DFT results

alpha-Mo₂HfO₈ by HSE => calculated VBM–CBM gap 4.67 eV
zinc cobalt tin fluoride (ZnCoSnF₆) in P312, trigonal by HSE => calculated VBM–CBM gap 4.54 eV
nickel iron nitride (NiFeN) in P4/mmm, tetragonal by HSE => calculated VBM–CBM gap 0.00 eV
Rh2BiSb in P-6m2 by HSE => calculated VBM–CBM gap 0.00 eV
strontium gallium selenide (SrGa₂Se₄) in I422, tetragonal by r2SCAN+rVV10 => calculated VBM–CBM gap 2.17 eV
francium lithium chromium chloride (Fr₂LiCrCl₆) in P3̄m1, trigonal by HSE => calculated VBM–CBM gap 4.26 eV
Ti₆Co₅Pd intermetallic in Immm, orthorhombic by r²SCAN => calculated VBM–CBM gap 0.00 eV
Ca2CuZn2As3 in P63/mmc by HSE => calculated VBM–CBM gap 0.83 eV
cesium rubidium gadolinium sulfide (CsRbGd₂S₄) in P6̄m2, hexagonal by HSE => calculated VBM–CBM gap 3.19 eV
rubidium neodymium terbium sulfide (Rb₃Nd₂TbS₆) in C2/m, monoclinic by HSE (remark: 4f levels left out) => calculated VBM–CBM gap 3.14 eV
magnesium indium vanadium oxide (Mg₂InVO₆) in R3, rhombohedral by r²SCAN => calculated VBM–CBM gap 2.19 eV
rubidium rhenium chloride (RbReCl₆) in C2/c, monoclinic by HSE => calculated VBM–CBM gap 0.76 eV
Na₂LaCeSn₂ intermetallic in P6̄m2, hexagonal by HSE => calculated VBM–CBM gap 0.00 eV
La7Mo7O30 in R-3 by HSE => calculated VBM–CBM gap 1.14 eV
witherite (BaCO3) in Pnma by HSE => calculated VBM–CBM gap 6.28 eV
lanthanum gold silicide (La₂Au₅Si₃) in Ibam, orthorhombic by r²SCAN => calculated VBM–CBM gap 0.00 eV